Calculated properties

SrRh4B4 in Cmmm by PBEsol -> enthalpy of formation -0.36 eV atom⁻¹